Calculated properties

r²SCAN ΔSCF on r²SCAN+rVV10 geometries run on (100)-oriented Si0.5Ge0.5 with a bare surface (tilted dimers, p(2×2) superstructure), C atom (in CH3; bonded to 3 H, and to Si of the surface) of reacted Pt(MeCp)Me3 (split into C8H13Pt (on Ge and Si) and CH3 (on Si)), surface concentration Γ = 0.82 nm⁻² (remark: its lab check passed, but had no case like this; one random arrangement of the alloy; other products may be lower) finished: EB(C 1s) (adsorbate-free surface E_vac = 0, calibrated to one experimental line) = 288.83 eV